First-principles data

| crystal | system | functional | remark | isotropic ⁷³Ge hyperfine coupling a [MHz] | axial ⁷³Ge hyperfine coupling b (A∥ = a + 2b) [MHz] |
|---|---|---|---|---|---|
| Ge | S–In defect pair (SGe–InGe), at the measured lattice, charge 0, spin 1/2, about C3v symmetry, nucleus: Ge with 4 Ge at 2.45 Å, 7.93 Å from the atom with the most spin, mean of 6 alike | PBEsol on HSE06 geometries | the cell is far too small for this state; sensitive to the k-mesh; the isotropic part lacks core polarization | -13.1 | -0.22 |
| zincblende SiGe | Co-on-Si substitution (CoSi), an ordered alloy, charge -2, spin 3/2, about Td symmetry, nucleus: Ge with 4 Si at 2.39 to 2.41 Å, 6.05 Å from the atom with the most spin, mean of 12 alike | DD-PBE0 on HSE06 geometries | the isotropic part lacks core polarization | -2.71 | -0.27 |
| rutile GeO2 | vacancy–As defect pair (VO–AsGe), charge 0, spin 1/2, about Cs symmetry, nucleus: Ge with 5 O at 1.87 to 1.96 Å, with the most spin | PBEsol on HSE06 geometries | this charge is never the stable one; the isotropic part lacks core polarization | -607 | -9.40 |